HCl-induced splitting of the Si–N bond in a water-solvated silicon nitride cluster (Si(OH)<sub>3</sub>-NH<sub>2</sub>), associative route in 1 M pre-associated etchant with 3 extra explicit solvent waters by LC-ωPBE-D3(BJ)/SMD//B3LYP-D4 (remark: this method missed its lab check; ωB97M-V's Si-N barriers are far below those from measured etch rates) => Δ‡G at 25 °C (greatest increase from the reactants or any preceding local minimum) 47.3 kJ/mol, log10 of the reaction rate per bond in 1/s from the Eyring equation at 25 °C with the preassociated etchant complex at 1 M 4.5
wurtzite AlN alloyed with Y at 50% of the cation sites, no applied stress, one SQS realization with cell contents Al<sub>24</sub>Y<sub>24</sub>N<sub>48</sub> by r²SCAN (remark: the same calculation in HSE06 missed its lab check) => theoretical band-gap energy (counting any defect levels) 2.67 eV
(111) surface of silicon with one H atop every top-layer Si atom, etch step (*Si)GeH2(OH) + HF(g) → *SiH + GeH2F(OH)(g) (HF breaking the last Ge-Si back bond), lateral cell area of 1.15 nm² by r2SCAN+rVV10 => Ge-F separation at the saddle point (bond formed in the reaction) 2.10 Å, Si-H separation at the saddle point (bond formed in the reaction) 1.72 Å, r(F-H) at the TS, bond broken 1.32 Å, r(Ge-Si) at the TS, bond broken 2.76 Å, lower-bound estimate of the imaginary harmonic frequency at the transition state 928 cm⁻¹
ZnInGaO<sub>4</sub> (R3m, rhombohedral), Y<sub>Zn</sub> center, ordered structure, +1 charge state, defect concentration 1×10²⁰ cm⁻³, electron-phonon scattering neglected by PBEsol (partly with r2SCAN force constants) + T-matrix and Boltzmann transport (remark: the same calculation in r2SCAN missed its lab check on dopants that give free carriers; the defect's scattering is probably a little low; the real, disordered material conducts heat much less well) => in-plane (⊥ c) lattice thermal conductivity at room temperature 21.1 W/mK, phonon thermal conductivity parallel to the c-axis at room temperature 16.1 W/mK
O-covered Mo(110) (0.50 ML, threefold sites, 2×1), surface Mo atom (bonded to 2 H, O and 10 Mo, and to B of the adsorbate; 1.1 Å below the adsorbate-free surface's top heavy atom) beside reacted B2H6 (split into B2H5 (on Mo and O) and H (on Mo)), θ = 0.89 nm⁻² by r2SCAN+rVV10 (remark: other products may be lower) => minimum Mo–H bond length 1.88 Å, length of the longest molybdenum–hydrogen bond 1.97 Å, Mo–O bond length 2.27 Å, minimum Mo–Mo bond length 2.60 Å, largest bond length d(Mo–Mo) 3.26 Å, bond length between surface Mo and adsorbate B 2.59 Å
loss of Cl⁻ from gaseous MoCl<sub>5</sub>(AsH<sub>3</sub>)⁻ to give MoCl<sub>4</sub>(AsH<sub>3</sub>) by ωB97M-V//ωB97X-D3(BJ) (remark: not checked against measurements; far from the other functionals) => ΔE<sub>diss</sub>(0 K) 2.23 eV
undercoordinated C atom substituting for Si in the topmost layer and bonded only to three C near the boundary between SiO<sub>2</sub> and the polar faces of 4H-SiC (model 4), 0.9 Å into the 4H-SiC from interface 1, the Si face, (0001), of 4H-SiC against SiO2, total charge 0, reaction: among the atoms of C• + NH3, a step that breaks Si-N and forms C-N by HISS + transition-state theory with a kT/h prefactor (remark: one path at one site in one model; a more direct path may be much lower; not checked against measurements) => log10 of the forward rate per second (at 125 °C) -0.2, log10 of the forward rate per second (at 400 °C) 5.4
the reaction Co(acac)2(g) + 2/3 Si3H8(g) → CoSi2(s) + 2 CH3CCH(g) + 2 HCHO(g) + 2 CO(g) + 11/3 H2(g), acac: acetylacetonate by ωB97M(2) with measured sublimation enthalpies and rev-vdW-DF2's formation energy of the solid (remark: the same calculation in ωB97M-V missed its lab check) => 298 K reaction enthalpy 5.34 eV
Lu<sub>2</sub>Au<sub>2</sub>In (P4/mbm, tetragonal), DFT-r2SCAN optimised crystal structure by HSE06 + Boltzmann transport with a constant mean free path (remark: the same calculation in r2SCAN missed its lab check; so anisotropic that a polycrystal's value can lie far from the mean) => initial slope dρ_H/dB of the ordinary Hall resistivity for B ∥ a at 295 K (negative if electron-like) 2.93 ×10⁻¹⁰ m³/C, R<sub>H</sub> (ordinary, B → 0, B ∥ c, T = 295 K, negative if electron-like) -5.15 ×10⁻¹⁰ m³/C, ordinary R<sub>H</sub> at 295 K (low-field limit, directional average, negative if electron-like) 0.235 ×10⁻¹⁰ m³/C
polar orthorhombic HfO<sub>2</sub> (Pca2<sub>1</sub>, orthorhombic), As<sub>O</sub> center, substitutional site 4a, first coordination shell 3 × Hf and 1 × O, average site-to-neighbour distance 2.21 Å by r2SCAN with HSE06 band edges (remark: the host's gap may be too narrow; this method missed its lab check) => (3+/+) CTL above the VBM 2.44 eV, (3+/+) CTL below the CBM 3.64 eV
transition state for gas-phase ligand exchange between WF<sub>6</sub> and AlH<sub>3</sub> to give WHF<sub>5</sub> and AlH<sub>2</sub>F, elementary reaction 1 of 2 in the spin-singlet route by ωB97X-D3(BJ) => magnitude of the imaginary vibrational frequency 203 cm⁻¹, Hirshfeld partial charge summed over the first reactant's atoms 0.19 e
B1 MgO, Co<sub>i</sub> center, under the most favourable growth conditions for the dopant, Δμ_Co = 0 eV relative to the elemental phase by r2SCAN with HSE06 band edges (remark: a lower state may be missing; not checked against measurements) => ΔE<sub>f</sub>(q = +2) with the Fermi energy at the VBM 1.87 eV, ΔE<sub>f</sub>(q = +1) with the Fermi energy at the VBM 4.47 eV, ΔE<sub>f</sub>(q = 0) with the Fermi energy at the VBM 9.42 eV, ΔE<sub>f</sub>(q = -1) with the Fermi energy at the VBM 15.67 eV, defect formation energy with E<sub>F</sub> halfway between the VBM and CBM 7.74 eV
reaction SiHOH* → OH* + SiH* on Mo/Si-terminated tetragonal MoSi2(110) by RPBE//rev-vdW-DF2 => forward activation barrier from the adsorbed reactant 1.06 eV
α-cristobalite SiO<sub>2</sub> (101) with silanol number α<sub>OH</sub> = 4.9 nm⁻² (single silanols), N atom (in C6H20HfN3O3Zr; bonded to 2 C and Hf; accepting an H bond from O; one of 3 alike) of the adsorbed product of the step Zr-O-H* + Hf(NMe2)4 → Zr-O-Hf(NMe2)3* + HNMe2 (earlier: ZrCl4 binds at O-H and loses Cl as HCl, then H2O replaces the grafted group's Cl with OH, releasing HCl (three times)), θ = 0.61 nm⁻² by HSE06 ΔSCF on r2SCAN+rVV10 geometries (remark: its lab check passed, but had no case like this; the product may have lower forms) => nitrogen 1s ionisation energy referred to the adsorbate-free surface's vacuum level after calibration against a single measured line 403.06 eV
the gas-phase dissociative electron attachment e⁻ + SnHMe3 → SnMe3⁻ + H by r2SCAN-D4//ωB97X-D3(BJ) (remark: not checked against measurements) => thermochemical threshold at 0 K 1.60 eV
gaseous 3-hexyne, C atom (bonded to 3 H and C; one of 2 alike), isolated-molecule calculation by r2SCAN on r2SCAN+rVV10 geometries => net Bader charge of the carbon atom in the ground state 0.03 e, Bader charge on C in the core-hole state, including the charge of the hole -1.06 e